Simulation summary

Compound, Space group, Case, Functional, Remark, Result
Cs3RbPd2Se4, Cm, -, GGA-PBEsol, -, ε_∞ (isotropic average) 6.636; orientationally averaged refractive index in the long-wavelength limit 2.576
Ag3ZnIn3(0001) slab, P6_3/mmc, 6.7 Å slab, r2SCAN meta-GGA, -, surface energy 0.78 J/m2
Hf2TaAlC3, R3m, "neutral missing Al atom (v_Al), 28-atom supercell, elemental reference states", HSE06 hybrid DFT, doubtful: it includes the strain energy of another functional's geometry, defect formation energy 4.40 eV
Ca2Cu2PAs, P-6m2, "(11-20) surface, 8.1 Å film", GGA-PBEsol, -, calculated band-gap energy 0.71 eV
In2GaAl2As5, Imm2, "neutral antisite Al on the As sublattice (Al_As) (site 1 of 5), 30-atom supercell, elemental reference states", MACE-MPA-0+D3(BJ) (machine-learned potential), -, defect formation energy 2.13 eV
RbAg2Cl3(100) slab, Immm, 8.5 Å slab, HSE06 hybrid DFT, -, calculated band-gap energy 3.22 eV
Ta4InSe4S4, F-43m, -, PET-MAD-S 1.6 (machine-learned potential), -, softest optical mode frequency at q = 0 (negative if unstable) 58.39 cm^-1
α-NiMoO4, C2/m, "Cd substituting for Ni (site 1 of 2), 1 in 4", HSE06 hybrid DFT, -, "cell length a 9.703 Å; cell length b 9.062 Å; unit-cell parameter c 7.712 Å; ⟨d_NN⟩ (dopant site, 6-fold coordination) 2.221 Å; per-atom volume change ΔV/V_0 5.790 %"
Zr3TiPt4Pd8, I4/mmm, -, HSE06 hybrid DFT, -, average volume per atom 15.7 Å³/atom
InGa2PAs2, P3m1, "neutral missing In atom (v_In) (site 1 of 2), 36-atom supercell", r2SCAN meta-GGA, doubtful, net spin magnetization integrated over the cell 0.255 Bohr magnetons; largest local magnetic moment (spin contribution) 0.056 Bohr magnetons
Ir3Pt, C2/m, "Ni substituting for Pt, 1 in 9", HSE06 hybrid DFT, doubtful: it includes the strain energy of another functional's geometry, substitutional energy -0.02 eV
CaMgAu4In2(11-20) slab, R-3m, 7.1 Å slab, r2SCAN meta-GGA, -, surface energy 0.76 J/m2
CaZnSi(11-20) slab, P6_3/mmc, 10.4 Å slab, MS-B86bl, doubtful: it includes the strain energy of another functional's geometry, surface energy 1.10 J/m2
RbKPb2As2, P3m1, "neutral Li in an interstitial position (Li_i), 24-atom supercell, elemental reference states", AM05, doubtful: it includes the strain energy of another functional's geometry, defect formation energy 0.12 eV
LaPd2Ga, P6_3/mmc, -, GGA-PBEsol, -, average volume per atom 19.9 Å³/atom
TiTe (titanium monotelluride), P4/nmm, "isolated sheet, 1-layer", HISS, -, calculated band-gap energy 0.00 eV
In2AlP3(010) slab, Cm, 18.3 Å slab, PBEsol+D3(BJ), doubtful: it includes the strain energy of another functional's geometry, surface energy 1.07 J/m2
Ta2Mo5C3N4, P-6m2, -, PET-MAD-S 1.6 (machine-learned potential), -, B_0 260 GPa
NbRhP, Pnma, "neutral missing Nb atom (v_Nb), 24-atom supercell", MVS, -, mean density of states in a window of roughly ±0.4 eV centred on E_F 0.492 states/eV per atom
KCuH2, I-42d, "neutral H vacancy, 32-atom cell, from the pure elements", HSE06 hybrid DFT, doubtful: it includes the strain energy of another functional's geometry, defect formation energy 1.35 eV
Ni2GaGe2, Pmmn, -, GGA-PBEsol, -, mean density of states in a window of roughly ±0.2 eV centred on E_F 0.357 states/eV per atom
SrGaSi(11-20) slab, P-6m2, 16.6 Å slab, HSE12s, -, calculated band-gap energy 0.00 eV
Mg6ZrS8, I4/mmm, -, HSE06 hybrid DFT, -, calculated widest gap in the density of states around E_F 3.002 eV; calculated gap between the highest occupied and lowest unoccupied levels 3.002 eV
MnFe3B4, Pc, -, GGA-PBEsol, -, mean density of states in a window of roughly ±0.4 eV centred on E_F 0.596 states/eV per atom; spin polarization ratio near the Fermi energy -44.30 %; largest local magnetic moment (spin contribution) 1.817 Bohr magnetons; enthalpy of mixing ΔH_mix from the I41/amd end members MnB and FeB -8.835 meV atom⁻¹